When the reaction HfCl4 → HfCl3* + Cl* (opening one of the surface's Si-O bonds) on amorphous SiO2 slab bearing 4.1 surface Si-CH3 groups per nm² (simulation cell cross-section 1.45 nm²) is calculated with HSE06-D3(BJ)//r²SCAN+rVV10 (remark: r2SCAN+rVV10 missed its lab check on barriers; an unconfirmed saddle; may include the release of crowding strain; one patch of a glass that a learned potential made; the slab may have a lower form), the activation barrier (from the adsorbed state) is 1.93 eV and the transition-state energy (relative to the separated reactants) is 0.88 eV.

We ran rev-vdW-DF2//r²SCAN+rVV10 on the etch step (*Si)2(*SiCl)Si• + CH3F(g) → (*Si)2(*SiCl)SiF + CH3(g) (the dangling bond taking F from CH3F) on Si(100)-(2×1), with one Cl on each dimer atom (1.18 nm² cell) (remark: r2SCAN+rVV10 missed its lab check on barriers; semilocal DFT tends to lower or remove radicals' barriers) and found that its activation barrier (from the adsorbed state) is 0.41 eV, its transition-state energy (relative to the separated reactants) is 0.20 eV, its reverse barrier (from the adsorbed products) is 1.01 eV and its overall barrier (largest rise from any state to a later one, desorption included) is 0.41 eV.